DFT results

- monoclinic InGaAl2O6 (C2/c, No. 15): PBEsol, with HSE06's band energies (remark: not converged) hole transport lifetime τ_tr 4 fs, hole weighted mobility μ_w (mobility × DOS mass^(3/2)) 17 cm²/(V s), ambipolar mobility μ_a 5.9 cm²/(V s)
- MgP4 (P21/c): PBEsol, with HSE06's band energies hole transport lifetime τ_tr 44 fs, hole mobility along the highest-mobility axis (full matrix elements) 250 cm²/(V s), p-type Seebeck coefficient magnitude predicted by that model for 10¹⁸ carriers/cm³ 370 μV/K, valence-band DOS mass m*_DOS based on HSE06 band energies 0.52 mₑ, electron weighted mobility μ_w (mobility × DOS mass^(3/2)) 94 cm²/(V s), hole weighted mobility μ_w (mobility × DOS mass^(3/2)) 60 cm²/(V s)
- tetragonal ordered Cd0.5Zn0.5Se (P-4m2, No. 115): PBEsol, with HSE06's band energies hole transport lifetime τ_tr 26 fs, hole mobility parallel to the c axis of a uniaxial crystal 50 cm²/(V s), hole mobility along the highest-mobility axis (full matrix elements) 72 cm²/(V s), p-type Seebeck coefficient magnitude predicted by that model for 10¹⁸ carriers/cm³ 420 μV/K, valence-band DOS mass m*_DOS based on HSE06 band energies 0.57 mₑ, μ_n in the basal plane of a hexagonal, trigonal or tetragonal structure 840 cm²/(V s)
- tetragonal AgZn2GaSe4 (I-42m, No. 121): PBEsol, with HSE06's band energies hole transport lifetime τ_tr 30 fs, hole mobility parallel to the c axis of a uniaxial crystal 78 cm²/(V s), hole mobility along the highest-mobility axis (full matrix elements) 78 cm²/(V s), p-type Seebeck coefficient magnitude predicted by that model for 10¹⁸ carriers/cm³ 460 μV/K, valence-band DOS mass m*_DOS based on HSE06 band energies 0.83 mₑ, μ_n in the basal plane of a hexagonal, trigonal or tetragonal structure 1000 cm²/(V s)